First-principles data

According to r2SCAN+rVV10, tetrakis(dimethylamido)hafnium adsorbed on a full inhibitor layer of (dimethylamino)trimethylsilane (bound by SiMe3(NMe2) → SiC3H9* + C2H6N*; 1.3 per nm²), less one molecule per cell, on clean TiSi2(001) with the C54 structure (1.57 nm² cell) (remark: the inhibitors move aside, over an unknown barrier; the slab has a lower form) has a d_min(Hf_molecule–Si_surface) of 2.85 Å, a d_min(N_molecule–Ti_surface) of 2.13 Å, a h(Hf) of the precursor above the uppermost heavy atom of the unperturbed layer of -0.7 Å and a Bader charge of the adsorbate of -0.29 e.